Simulation summary

With RPBE//rev-vdW-DF2, we obtain for the CO2* → CO* + O* step on ZrSi2(021) with Si termination and axes c < a < b an activation barrier from the adsorbed reactant of 0.37 eV and an energy of the transition state relative to the gas-phase reactant of 0.47 eV.